Computed values

Q: What does r2SCAN with a full core hole give for an O atom (neighbours Ga at 1.82 Å (which has 4 O), Ga at 1.85 Å (4 O), In at 2.29 Å (5 O)) in underdense amorphous InGaZnO4 of density 5.24 g/cm³ (undefected host, quenched structure no. 3, broadening width 1 eV, energies corrected to reproduce the experimental peak in ZnO) (remark: not checked against measurements; a learned potential made the glass)?
A: The peak cross-section of the O K-edge absorption (1st of 2 peaks) is 0.88 Mb and the peak cross-section of the O K-edge absorption (2nd of 2 peaks) is 1.01 Mb.